| formula | case | theory | remark | result |
|---|---|---|---|---|
| dissociative electron capture by gaseous CoF3 to give CoF2 + F⁻ | - | CCSD(T)//ωB97X-D3(BJ) | not checked against measurements | minimum energy thermochemically required for the reaction at 0 K -0.22 eV |
| 2H-tungsten(IV) selenide | rhenium incorporated on the tungsten sublattice | DD-RSH-CAM | spin-orbit coupling matters here, and is left out; less sure for a partly filled d or f shell | (+/0) donor level above the valence band 1.02 eV; donor ionization energy (+/0) 0.49 eV |
| N on O's site in amorphous In-Ga-Zn oxide (In:Ga:Zn = 2:3:1) | at an O site originally bonded to Ga at 1.81 Å, Ga at 1.87 Å, In at 2.25 Å, Fermi level at the conduction band minimum, against ½N2 and ½O2 | DFT (r2SCAN) | a learned potential made the glass; not checked against measurements, and a related check on crystals missed; one site in one model | formation energy in charge state +1 5.54 eV; formation energy in charge state -1 3.52 eV |
| Al/Ta co-substituted rutile TiO2 (1 Al and 1 Ta per 8 f.u., each replacing one Ti) | lowest-energy config. found, (110) film strained to match IrO2, s.g. Cm, ideal rutile axes a ≤ b | DFT (LDA) | not checked against measurements; for one orientation of the dopants | cell length a 4.457 angstrom; lattice parameter b 4.457 angstrom; cell length c 3.140 angstrom; Vf.u. 31.18 Å³; maximum lattice angle deviation from 90° 0.2 deg |